DFT results

Calculations on Ti12Cd2TlSn (P-6m2) (in the unit cell of Ti12In2TlSn) with r2SCAN meta-GGA yield a density of states within about 0.4 eV of the Fermi level of 1.147 states/eV per atom.
Calculations on PbCdSSe (R3m) (uniaxial [0001] strain of -2%) with MACE-MPA-0 (machine-learned potential) yield a volume of 25 Å³/atom.
With DFT (PBEsol), we obtain for Na2LiTlF6 (Fm-3m) a computed band gap of 3.4 eV.
Calculations on R8 Si with DFT-LDA yield a bulk modulus of 84 GPa. Experimentally, it has a bulk modulus of 108 GPa (Si-XII (r8), pressure derivative fixed at 5, compression).
With LAK, we obtain for a sheet of HfZrSn4S12 (+2% uniaxial strain along a shortest lattice vector) an electron affinity of 5.5 eV.
Calculations on YNiSi3 (Cmmm) with DFT (PBE) yield a formation energy of -0.7 eV/atom.
Calculations on Na4SnO4 (P-1) (+2% uniaxial strain along [001]) with DFT (PBE) (remark: doubtful) yield a hole mass (harmonic mean over directions) of 7.468 m_e.
With DFT (PBE), we obtain for LaNbO4 (Pmc21) a formation energy of -3.1 eV/atom.
Calculations on Sr2CuCrF10 (P-1) with PBE+U yield a volume of 17 Å³/atom.
Calculations on HgS (P63mc) with DFT (PBE) yield a formation energy of -0.1 eV/atom. When HgS (α (cinnabar), P3121) is measured, the formation enthalpy is -58.2 kJ/mol (298 K).
With MACE-MPA-0 (machine-learned potential), we obtain for Ti3Nb2Ru5 (P2/m) (remark: without LO-TO splitting) a highest zone-center phonon of 297 cm-1.
With PET-OMat-S (machine-learned potential), we obtain for CuCo2AlO4 (C2/m) a volume of 10 Å³/atom.